Simulation summary

crystal  space group  theory  heat of formation [eV/atom]
AgCuSe2  C2/m  r²SCAN+rVV10  -0.14
MgZr(BO3)2  R-3  hybrid DFT (HSE06)  -2.92
ordered HgGe0.5Si0.5P2  I-4  hybrid DFT (HSE06)  -0.08
NaTaB4  P6/mmm  DFT (r2SCAN)  -0.44
CaCu4In  F-43m  DFT (PBEsol)  -0.18
La2CuGa  Pmmn  DFT (r2SCAN)  -0.40
delafossite copper gallium oxide  R-3m  hybrid DFT (HSE06)  -1.43
Ho2SBr2  R-3m  rev-vdW-DF2  -1.92
Ti3Ag2  I4/mmm  DFT (r2SCAN)  0.00
Y3Co4  Immm  DFT (r2SCAN)  -0.10
Pt2GeO6  Pnnm  DFT (r2SCAN)  -0.97
RhBe2  Fddd  DFT (r2SCAN)  -0.50
Rb8SnO6  P63cm  DFT (r2SCAN)  -1.38
Ge3MoO6  C2/c  r²SCAN+rVV10  -1.56
Sc3Co2ZnIn3  P-62m  DFT (r2SCAN)  -0.34
TeSO5  P-1  hybrid DFT (HSE06)  -1.13